Calculated properties

Compound	Symmetry	Case	Theory	Remark	Result
polar orthorhombic ZrO2 (space group 29) with cation-site Be at 3.12% and compensating O vacancies on 1.56% of the O sublattice	-	Zr31BeO63 SQS (one configuration), (111) film strained biaxially by 0%, collective polarization reversal with role reversal of polar and spacer layers	r²SCAN	the same calculation in r2SCAN+rVV10 missed its lab check; real films switch at far lower fields	intrinsic coercive field for forward switching, from the steepest slope of the energy path 7.1 MV/cm; intrinsic coercive field from the maximum slope of the switching path, backward 8.4 MV/cm
wurtzite AlN	P63mc	Os on Al's site, net spin 1 μB at charge +2 and 0 μB at charge +1	HSE06	such values missed their lab check	emission bandwidth at 0 K for electron capture by a center of charge +2 0.48 eV
Os2Al3 intermetallic	No. 139	freestanding nanowire (growth direction [100], diameter 1.34 nm), wire stoichiometry Al19Os13, 32 atoms in the 1D unit cell	r²SCAN	magnetic here, unlike the bulk, perhaps spuriously; functionals differ widely on its moments; its moments gain little, and may vanish with more k-points	electronic density of states at the Fermi energy, N(EF) 0.392 states/(eV atom)
HfHCp adsorbed on Hf/N-terminated HfN(100)	-	-	rev-vdW-DF2	-	closest Hf(ads)–N(surf) contact 2.11 Å; shortest adsorbate-surface Hf-Hf bond length 3.09 Å; closest C(ads)–Hf(surf) contact 2.73 Å; closest H(ads)–Hf(surf) contact 2.04 Å; r_max(Hf–C), adsorbate-internal bonds 2.55 Å; longest C-C bond length in the adsorbate 1.44 Å
single H atom bound to the Co/Si-terminated CoSi(100) slab already bearing 5.1 P adatoms per nm²	-	cell cross-section 1.56 nm^2	rev-vdW-DF2	this method missed its lab check on clean surfaces	formation energy E_f with respect to gaseous H2 -0.19 eV
hydroxylated monoclinic HfO2(-111) with terminal and bridging OH densities of 2.3 and 2.3 nm⁻² respectively	-	band of the Hf-O stretch of O bonded to Hf and Mo (mixed with the antisymmetric Hf-O stretch of O bonded to three Hf and Mo; Mo-O stretch of O bonded to three Hf and Mo; one mode per cell) at the reacting site before the step O-H* + O-MoO2Cl* → (O)2MoO2* + HCl (earlier: MoO2Cl2 binds at O-H and loses Cl as HCl), supercell cross-section 1.3 nm²	r2SCAN+rVV10	such values missed their lab check in r2SCAN+rVV10; other bonds also changed, which the equation doesn't show	harmonic vibrational frequency 509 1/cm; ν̃_harm with H replaced by ²H 511 1/cm
RP-phase Sr4Ti3O10 with 4 Ba_Sr per 2 f.u.	-	lowest-energy ordering among those sampled, stress-free cell, SG Fmm2	r2SCAN+rVV10	not checked against measurements	computed band gap 2.29 eV
interstitial hydrogen near the Al2O3/Si(001) heterointerface	-	lower Si(001)/Al2O3 interface 2, 7.9 Å into the Si, charge +1 bonded to 2 Si, charge -1 bonded to 1 Si	TASK	one site in one model; a metastable level in HSE06; the same calculation in HSE06 missed its lab check	(0/-1) charge transition level above the Si VBM 0.56 eV
4H-SiC	-	C vacancy neighboring P substituting for C, h-site C next to h-site C, N↑ − N↓ equivalent to 1 μB with defect charge 0 and 0 μB with defect charge -1	DD-r2SCAN	one charge is never the lowest (negative U); the carrier changes its orbital on the way; from an extrapolated curve; such barriers missed their lab check, and real ones can be far lower	ΔEb for hole capture, q = -1 (classical, from potential energy curves along the configuration coordinate) 1.97 eV
pristine Ag(111)	-	ordered monolayer of the alcohol C4H10O (R-OH → RO* + ½ H2, R = butyl), packing density 3.97 molecules/nm², 2 per supercell	optB88-vdW on rev-vdW-DF2 geometries	not checked against measurements	SAM formation energy per molecule vs the unfunctionalized surface and gas-phase precursor (negative if exothermic) -0.21 eV
the reaction AlHBr2* → AlHBr* + Br* on Al-terminated D023-ZrAl3(110)	-	-	RPBE//rev-vdW-DF2	-	forward activation barrier from the adsorbed reactant 0.22 eV; Ea,app (from the gas-phase reactant) -1.41 eV
dissociation of adsorbed (CH3)2NNH2 into adsorbed CH3N(CH2)NH2 and H on C6H6-precovered Mo(110) (1.7 C6H6 per nm²)	-	cell cross-section 1.75 nm^2	r2SCAN+rVV10//rev-vdW-DF2	the same calculation in rev-vdW-DF2 missed its lab check on clean surfaces' barriers; the clean surface's cell may differ in width	change in transition-state energy from the clean surface, with both energies relative to the gas 0.33 eV